With GFN1-xTB (tight binding), we obtain for a B-on-C substitution (B_C) (site 6 of 8) in Si3C4 (Imm2, orthorhombic) (with 12.5% boron) a density of states within about 0.4 eV of the Fermi level of 0.068 states/eV per atom. With r²SCAN+rVV10, we obtain for a free-standing 2D crystal of CrClBr2 (C2/m, monoclinic) (layer count 1) a cleavage energy of 0.2 J/m2. Calculations on the Sc2CrH6 (111) surface (Fm-3m, cubic) (film 11.2 angstroms in thickness) with HISS yield an ionization energy of 3.7 eV. Calculations on a neutral Si vacancy (site 2 of 2) in TaTi3Si2Ge2 (Pmm2) (32-atom cell, from the pure elements) with r²SCAN+SOC (remark: doubtful: it includes the strain energy of another functional's geometry) yield a defect formation energy of 2.1 eV.